First-principles data

formula & symmetry & functional & result & observed \\
\hline
PrLuSe$_3$ & Cmcm & r²SCAN+rVV10 shifted to the HSE06 gap & refractive index at long wavelengths 2.74; electronic permittivity 7.53; refractive index at 589 nm 3.11; birefringence at long wavelengths 0.088; birefringence at 589 nm 0.224; onset of direct absorption at 1 per μm 2.13 eV & - \\
ordered W$_{0.75}$Mo$_{0.25}$Te$_{1.5}$Se$_{0.5}$ & P3m1 & r²SCAN+rVV10 shifted to the HSE06 gap & refractive index at long wavelengths 3.79; electronic permittivity 14.4; refractive index at 589 nm 4.48; birefringence at long wavelengths 0.771; birefringence at 589 nm 1.037; onset of direct absorption at 1 per μm 1.39 eV & - \\
MnHPO$_3$ & P2$_1$/c & r²SCAN+U shifted to the HSE06 gap & refractive index at long wavelengths 1.67; electronic permittivity 2.79; refractive index at 589 nm 1.69; birefringence at long wavelengths 0.019; birefringence at 589 nm 0.020; Abbe number 57 & - \\
SrYF$_5$ & P4/mmm & r²SCAN shifted to the HSE06 gap & refractive index at long wavelengths 1.54; electronic permittivity 2.37; refractive index at 589 nm 1.55; birefringence at long wavelengths 0.011; birefringence at 589 nm 0.011; Abbe number 100 & - \\
KTl2NdBr6 & R3 & r²SCAN+rVV10 shifted to the HSE06 gap & refractive index at long wavelengths 1.89; electronic permittivity 3.56; refractive index at 589 nm 1.95; birefringence at long wavelengths 0.037; birefringence at 589 nm 0.043; Abbe number 22 & - \\
TlClO$_4$ (thallous perchlorate) & Pnma & r²SCAN shifted to the HSE06 gap+SOC & refractive index at long wavelengths 1.74; electronic permittivity 3.04; refractive index at 589 nm 1.77; birefringence at long wavelengths 0.008; birefringence at 589 nm 0.008; Abbe number 44 & refractive index 1.6445 (at 589 nm, middle principal value) \\
C17H13NO2 & P21 & r²SCAN+rVV10 shifted to the HSE06 gap & refractive index at long wavelengths 1.94; electronic permittivity 3.76; refractive index at 589 nm 2.06; birefringence at long wavelengths 0.406; birefringence at 589 nm 0.504; Abbe number 6.8 & - \\
Li$_3$Ag$_3$P$_2$S$_8$ & P1 & r²SCAN shifted to the HSE06 gap & refractive index at long wavelengths 2.26; electronic permittivity 5.11; refractive index at 589 nm 2.36; birefringence at long wavelengths 0.056; birefringence at 589 nm 0.077; Abbe number 16 & - \\
Ca$_2$MnAl$_2$Si$_4$BO$_{16}$ & P$\bar{1}$ & r²SCAN+U shifted to the HSE06 gap & refractive index at long wavelengths 1.78; electronic permittivity 3.18; refractive index at 589 nm 1.71; birefringence at long wavelengths 0.192; birefringence at 589 nm 0.083; onset of direct absorption at 1 per μm 1.41 eV & - \\
HgBeSe$_2$ & P$\bar{4}$m2 & r²SCAN shifted to the HSE06 gap & refractive index at long wavelengths 2.76; electronic permittivity 7.60; refractive index at 589 nm 3.06; birefringence at long wavelengths 0.122; birefringence at 589 nm 0.193; onset of direct absorption at 1 per μm 1.48 eV & - \\
CdAl$_2$Te$_2$Se$_2$ & P1 & r²SCAN+rVV10 shifted to the HSE06 gap & refractive index at long wavelengths 2.55; electronic permittivity 6.48; refractive index at 589 nm 2.74; birefringence at long wavelengths 0.038; birefringence at 589 nm 0.056; onset of direct absorption at 1 per μm 2.81 eV & - \\
Sr6Si2NCl & Fm-3m & r²SCAN+rVV10 shifted to the HSE06 gap & refractive index at long wavelengths 3.84; electronic permittivity 14.7; refractive index at 589 nm 3.37; onset of direct absorption at 1 per μm 0.48 eV; computed onset above band gap 0.01 eV; onset of direct absorption at 10 per μm 1.00 eV & - \\
Y$_2$NiCoO$_6$ & R$\bar{3}$ & r²SCAN+U shifted to the HSE06 gap & refractive index at long wavelengths 2.71; electronic permittivity 7.37; refractive index at 589 nm 3.85; birefringence at long wavelengths 0.052; birefringence at 589 nm 0.058; onset of direct absorption at 1 per μm 2.08 eV & - \\
ordered Ba$_{1.5}$Sr$_{0.5}$MgTeO$_6$ & R3m & r²SCAN shifted to the HSE06 gap & refractive index at long wavelengths 1.89; electronic permittivity 3.57; refractive index at 589 nm 1.92; birefringence at long wavelengths 0.000; birefringence at 589 nm 0.000; Abbe number 47 & - \\
Sr$_2$MgIrO$_6$ & Fm$\bar{3}$m & r²SCAN shifted to the HSE06 gap & refractive index at long wavelengths 2.49; electronic permittivity 6.18; refractive index at 589 nm 3.32; onset of direct absorption at 1 per μm 2.17 eV; computed onset above band gap 0.79 eV; onset of direct absorption at 10 per μm 2.27 eV & - \\
Rb$_3$LiPtO$_4$ & C2/c & r²SCAN shifted to the HSE06 gap & refractive index at long wavelengths 2.03; electronic permittivity 4.14; refractive index at 589 nm 2.13; birefringence at long wavelengths 0.303; birefringence at 589 nm 0.550; onset of direct absorption at 1 per μm 1.53 eV & - \\
Ta2FePdSn2 & I-42d & r²SCAN shifted to the HSE06 gap & refractive index at long wavelengths 4.44; electronic permittivity 19.7; refractive index at 589 nm 6.89; birefringence at long wavelengths 0.006; birefringence at 589 nm 0.269; onset of direct absorption at 1 per μm 1.75 eV & - \\
open-framework elemental silicon (Si24) & - & r²SCAN shifted to the HSE06 gap & refractive index at long wavelengths 3.33; electronic permittivity 11.1; refractive index at 589 nm 3.85; birefringence at long wavelengths 0.276; birefringence at 589 nm 0.390; onset of direct absorption at 1 per μm 1.89 eV & Si (Fd-3m): refractive index 3.5 (typical value); Si (phase not stated): electronic permittivity 12 (n-type, from image-force lowering at Au contacts; same value as infrared optical (3-15 um), Schottky barrier photoelectric threshold) \\
Rb2PuS3 & C2/m & r²SCAN+rVV10 shifted to the HSE06 gap & refractive index at long wavelengths 2.28; electronic permittivity 5.21; refractive index at 589 nm 2.35; birefringence at long wavelengths 0.286; birefringence at 589 nm 0.447; onset of direct absorption at 1 per μm 1.74 eV & - \\
RbSb & P2$_1$/c & r²SCAN+rVV10 shifted to the HSE06 gap & refractive index at long wavelengths 2.74; electronic permittivity 7.52; refractive index at 589 nm 3.31; birefringence at long wavelengths 0.532; birefringence at 589 nm 0.790; onset of direct absorption at 1 per μm 1.28 eV & - \\
PbZrF$_6$ (lead hexafluorozirconate) & Cmme & r²SCAN shifted to the HSE06 gap+SOC & refractive index at long wavelengths 1.70; electronic permittivity 2.90; refractive index at 589 nm 1.72; birefringence at long wavelengths 0.019; birefringence at 589 nm 0.019; Abbe number 46 & - \\
La3AlSe6 & Cmc21 & r²SCAN+rVV10 shifted to the HSE06 gap & refractive index at long wavelengths 2.51; electronic permittivity 6.28; refractive index at 589 nm 2.69; birefringence at long wavelengths 0.049; birefringence at 589 nm 0.071; onset of direct absorption at 1 per μm 2.84 eV & - \\
Hg2GeO4 & Fddd & r²SCAN shifted to the HSE06 gap & refractive index at long wavelengths 2.07; electronic permittivity 4.29; refractive index at 589 nm 2.16; birefringence at long wavelengths 0.183; birefringence at 589 nm 0.178; onset of direct absorption at 1 per μm 2.85 eV & - \\
PbIn$_2$S$_4$ & Pnma & r²SCAN shifted to the HSE06 gap & refractive index at long wavelengths 2.94; electronic permittivity 8.66; refractive index at 589 nm 3.30; birefringence at long wavelengths 0.016; birefringence at 589 nm 0.056; onset of direct absorption at 1 per μm 2.52 eV & - \\
CsRbGeO$_2$Se & C2/m & r²SCAN+rVV10 shifted to the HSE06 gap & refractive index at long wavelengths 1.81; electronic permittivity 3.27; refractive index at 589 nm 1.85; birefringence at long wavelengths 0.186; birefringence at 589 nm 0.212; Abbe number 26 & - \\
KGeAsSe3 & P21/m & r²SCAN+rVV10 shifted to the HSE06 gap & refractive index at long wavelengths 3.49; electronic permittivity 12.2; refractive index at 589 nm 3.80; birefringence at long wavelengths 1.085; birefringence at 589 nm 1.087; onset of direct absorption at 1 per μm 1.25 eV & - \\
Tl$_3$WF$_7$ & R3m & r²SCAN+U shifted to the HSE06 gap & refractive index at long wavelengths 1.88; electronic permittivity 3.55; refractive index at 589 nm 1.98; birefringence at long wavelengths 0.072; birefringence at 589 nm 0.131; onset of direct absorption at 1 per μm 2.17 eV & - \\
CaAl2Si2O8 & P21 & r²SCAN shifted to the HSE06 gap & refractive index at long wavelengths 1.55; electronic permittivity 2.41; refractive index at 589 nm 1.56; birefringence at long wavelengths 0.026; birefringence at 589 nm 0.027; Abbe number 75 & refractive index 1.581 (svyatoslavite, at 589 nm, greatest principal value); CaAl2Si2O8 (anorthite, P-1): size of the birefringence 0.013 (single crystal, at 589 nm) \\
Rb$_3$KCu$_2$F$_9$ & P$\bar{3}$m1 & r²SCAN shifted to the HSE06 gap & refractive index at long wavelengths 2.29; electronic permittivity 5.24; birefringence at long wavelengths 1.481; birefringence at 589 nm 1.678; onset of direct absorption at 1 per μm 1.00 eV; computed onset above band gap 0.03 eV & - \\
HoHP$_4$O$_{12}$ & P2$_1$/c & r²SCAN shifted to the HSE06 gap & refractive index at long wavelengths 1.58; electronic permittivity 2.50; refractive index at 589 nm 1.59; birefringence at long wavelengths 0.012; birefringence at 589 nm 0.013; Abbe number 82 & - \\
RbCuZnSe$_2$ & Cmme & r²SCAN+rVV10 shifted to the HSE06 gap & refractive index at long wavelengths 2.27; electronic permittivity 5.14; refractive index at 589 nm 2.39; birefringence at long wavelengths 0.085; birefringence at 589 nm 0.126; Abbe number 14 & - \\
GeOCl$_2$ & Pnna & r²SCAN+rVV10 shifted to the HSE06 gap & refractive index at long wavelengths 1.64; electronic permittivity 2.70; refractive index at 589 nm 1.66; birefringence at long wavelengths 0.049; birefringence at 589 nm 0.053; Abbe number 45 & - \\